Simulation summary

compound & space group & case & functional & remark & result \\
\hline
3R-molybdenum disulfide & - & +3% uniaxial strain along [0001], other dimensions held & r2SCAN+D3(BJ) & - & calculated bandgap energy 1.15 eV \\
ScZn$_3$ & Pm$\bar{3}$m, cubic & - & r2SCAN-L & doubtful: it includes the strain energy of another functional's geometry & formation energy from the elements -0.25 eV/atom \\
ordered Ba$_{0.8}$Ca$_{0.2}$Se & R$\bar{3}$m, rhombohedral & on the lattice of Ba4CaTe5 & MACE-MPA-0 (machine-learned potential) & without LO-TO splitting & ω$_{max}$(Γ) 167 1/cm \\
CsNCO & R3m, rhombohedral & - & LAK & - & calculated bandgap energy 4.18 eV \\
Zn$_2$Sn$_3$O$_8$ & C2/m, monoclinic & - & r²SCAN & - & formation energy from the elements -1.69 eV/atom \\
Ru$_3$Cu$_2$Ag & P3m1, trigonal & - & WC & - & magnetization M 0.07 μB per atom \\
ScAuS2 & P3m1 & - & r²SCAN & - & lowest ω$_{opt}$(Γ) (< 0 if imaginary) -79.84 1/cm; ε$_∞$ (isotropic average) 9.545; mean long-wavelength refractive index 3.090 \\
Sr$_2$WCO$_6$ & P$\bar{1}$, triclinic & - & HSE06 & doubtful & directionally averaged hole effective mass (harmonic mean) 0.341 m_0 \\